{"compound": "Nb₃Mo intermetallic", "space_group": "Fm3̄m", "method": "GGA-PBEsol", "ω_log [meV]": 15.7, "defect-free London length λL [nm]": 29, "ξ0 (clean limit) [nm]": 131, "superconducting gap anisotropy on the Fermi surface [%]": 31, "λ × mean-squared phonon energy [meV²]": 259}
{"compound": "zirconium molybdenum phosphide ZrMoP", "space_group": "P4/nmm", "method": "GGA-PBEsol", "ω_log [meV]": 15.1, "defect-free London length λL [nm]": 54, "ξ0 (clean limit) [nm]": 188, "superconducting gap anisotropy on the Fermi surface [%]": 76, "λ × mean-squared phonon energy [meV²]": 236}